formula & system & functional & remark & ΔEB(O 1s) with respect to the pristine-film O average [eV] \\
\hline
InGaZnO4 (amorphous, quench rate = 270 K/ps) & O atom (neighbours Ga at 1.98 Å (which has 6 O), Ga at 1.99 Å (4 O), In at 2.26 Å (5 O), In at 2.47 Å (5 O); 2.49 Å from the defect) at an O vacancy holding one H (charge -1; as H on metal; the missing O was bonded to 1 In, 1 Ga and 2 Zn; nearest metals Ga at 1.9 Å, In at 2.2 Å, Zn at 2.2 Å, Zn at 2.7 Å and Zn at 3.6 Å) & HSE06 ΔSCF on r2SCAN geometries & not checked against measurements; a learned potential made the glass; it may ionize in a larger cell; metals trap two of the electrons, and in HSE06 such forms are almost never as stable as charge +1; without the cell's charged background, about 0.2 eV higher per unit of positive charge & -0.41 \\